Computed values

1. Sr2Hg2As3 in C2/m: AM05 (remark: doubtful: it includes the strain energy of another functional's geometry) formation energy -0.8 eV/atom